Calculated properties

RbNaPtH2 (R3m) by HSE06 hybrid DFT -> computed electronic band gap 2.64 eV
PdCsO6I (P312) by DFT-LDA -> V/N 16.7 Å³ per atom
V2MgS6 (C2/m) by PET-OMAD-S (machine-learned potential) -> compression modulus 38 GPa
ZnAu2SiSe4 (I-4) by LC-ωPBE -> computed lowest direct bandgap 5.631 eV
Lu2MgO4 (Imma) by r2SCAN meta-GGA -> V/N 13.2 Å³ per atom
BaCu3O4 (Cmmm) by PBEsol+DMFT -> long-time d-shell moment in the paramagnet (maximum over sites) 0.459 μ_B, maximum instantaneous local moment of a d shell 0.909 μ_B, effective mass enhancement 3.155
RuNi2Si3 (P4/mmm) by r2SCAN meta-GGA -> calculated density 7.321 g/cm³, mean nearest-neighbor separation 2.445 Å, lattice parameter a 2.907 Å, unit-cell parameter c 8.123 Å, average distance from the Si site to its 14 nearest neighbors 2.625 Å
Al2PtMo (P4/mmm) by DFT (PBEsol) (remark: doubtful: differences from other cells or methods may come from unequal k-meshes, smearings or other settings) -> shear modulus (VRH average) 67.08 GPa, VRH Young's modulus 180.5 GPa, stiffness matrix element C11 281.0 GPa, stiffness matrix element C12 134.9 GPa, stiffness matrix element C13 180.9 GPa, stiffness matrix element C33 204.0 GPa
ordered Hg0.2Mg0.8Se0.4Te0.6 (R3m) by DFT (PBEsol) (remark: without LO-TO splitting) -> maximum zone-center phonon frequency (no LO-TO splitting) 290 1/cm
Rh2AlSi2 (P-3m1) by PBEsol+DMFT -> long-time d-shell moment in the paramagnet (maximum over sites) 0.037 μ_B, maximum instantaneous local moment of a d shell 1.115 μ_B, effective mass enhancement 1.032
PbSn2Si (I-42d) by PET-OMat-S (machine-learned potential) -> V/N 33.5 Å³ per atom
ordered Li0.2K0.4Rb0.4F (C2/m) by HSE06 hybrid DFT -> computed lowest direct bandgap 7.761 eV